We ran N12 on CaCo3MgO8 (Cm, No. 8) (remark: doubtful: it includes the strain energy of another functional's geometry) and found that its energy of mixing from Ca2Co3O8 and Mg2Co3O8 in the C2/m structure is 18.29 meV/atom.